Computed values

Within PBE0@PBE, a 2D form of Bi1 Sb5 Se3 Te6 (uniaxial strain ε_xx = +1.5%, x ∥ shortest lattice vector) is found to have a conduction band minimum below the vacuum level of 4.03 eV.